Formula & Case & Functional & Remark & Result \\
\hline
bare W(110) slab & HfCl4 adsorbed on a full inhibitor layer of CF3COOH (bound by CF3COOH → C2OF3* + O* + ½ H2; 3.4 per nm²), 1.48 nm² of surface per supercell & transition-state theory on optB88-vdW//r2SCAN+rVV10 & not checked against measurements; with estimated vibrations & activation energy for molecular desorption from the Arrhenius equation at 250 °C 1.09 eV; log10 of the rate coefficient for molecular desorption in s⁻¹ at 150 °C 5.4; log10 of the rate coefficient for molecular desorption in s⁻¹ at 250 °C 7.8; log10 of the rate coefficient for molecular desorption in s⁻¹ at 350 °C 9.5 \\
amorphous SiO$_{2}$ with 4.1 OH/nm² & reaction [C2H3O2]* + HfCp2Me2 → Me* + [C2H3O2]Hf(C5H5)2Me (HfCp2Me2 = bis(cyclopentadienyl)dimethylhafnium) at a full inhibitor layer of acetic acid (bound by AcOH + OH* → C2H3O2* + H2O; 3.4 per nm²), 1.45 nm² of surface per supercell & optB88-vdW//r2SCAN+rVV10 & not checked against measurements; one patch of a glass that a learned potential made; the slab has a lower form & ΔE$_{rxn}$ (separated reactants → adsorbed products) -1.93 eV \\